Calculated properties

Q: What does PET-OMat-S+D3(BJ) (machine-learned potential) give for In3GaSe3S (Pm)?
A: The polycrystalline shear modulus in the Voigt-Reuss-Hill approximation is 13.78 GPa and the Young's modulus E in the Hill approximation is 35.41 GPa.

Q: What does PBE+D3(BJ) give for In substituting for Pt in SnPtS4 (P-3m1) (under +2% of biaxial strain in the (0001) plane, 11.1% In)?
A: The cell length a is 3.687 Å, the unit-cell edge length c is 10.32 Å, the average bond length at the dopant site (6 nearest neighbors) is 2.619 Å and the change in average atomic volume is -0.191 %.

Q: What does GGA-PBE give for Sn3PtSe8 (R-3m) (remark: doubtful: it includes the strain energy of another functional's geometry)?
A: The E_form is -0.35 eV atom⁻¹.

Q: What does PBEsol+D3 give for PbCdTe2 (R3m)?
A: The calculated minimum direct band gap is 0.871 eV.

Task: estimate the WC result for InAlCTe (R3m).
Answer: DOS near E_F (about ±0.4 eV) 0.309 states/eV per atom

Q: What does r²SCAN give for the rock-salt lanthanum antimonide(110) surface (d_slab = 6.8 Å)?
A: The workfunction is 3.55 eV.

Task: estimate the GGA-PBE result for the (110) surface of TiTaNbC3 (I4mm) (4.4 Å film).
Answer: workfunction 3.43 eV

Q: What does PET-OMAD-S (machine-learned potential) give for PdPtSn8 (C222)?
A: The E_form is -0.31 eV atom⁻¹.